Calculated properties

TaVO5 (space group P4/n) was studied in r²SCAN, where its mean Ta on-site force constant equals 480 N/m, its mean V on-site force constant equals 764 N/m and its mean O on-site force constant equals 250 N/m.
Within r²SCAN, Cr4MgAgSe8 (space group F-43m) (at 300 K) is found to have a frequency below which phonons contribute 50% of κL in 100 nm grains of 44 1/cm and a frequency below which phonons contribute 90% of κL in 100 nm grains of 120 1/cm.
ZnSc3O (space group Cmcm) was studied in r²SCAN, where its phonon cutoff energy equals 49 meV.
Within HSE06 + SOC, HgMg2Te3 (space group Cc) is found to have an intrinsic S at 900 K of -611 μV/K.